the (211) SnMgAg2Te4 surface [I-4] was studied in r2SCAN+rVV10, where its specific surface energy equals 0.5 J/m².
Within r2SCAN+rVV10, the (01-13) BiLa2NaTeSe surface [P-3m1] is found to have a specific surface energy of 0.6 J/m².
Within r2SCAN, the (100) Al22Mn3C14 surface [P2/c] is found to have a specific surface energy of 1.2 J/m².
Within r2SCAN, the (111) Sn2Sr6N surface [Fm-3m] is found to have a specific surface energy of 0.6 J/m².